Computed values

Q: What does AM05 give for La2MnZnN (space group P4/mmm, No. 123)?
A: The cell volume per atom is 20 Å3/atom.